First-principles data

With r²SCAN+rVV10, we obtain for a surface O atom (bonded to Mo of the adsorbate; 4.3 Å above the adsorbate-free surface's top heavy atom) beside reacted MoF6 (split into F5MoO (with O from the slab, on Hf) and F (on Hf)) on hydroxylated (001) face of monoclinic-phase HfO₂ bearing 7.6 bridging OH groups per square nanometer (0.95 nm⁻² coverage) (remark: other products may be lower) a distance from surface O to the bonded Mo atom of the adsorbate of 1.66 Å.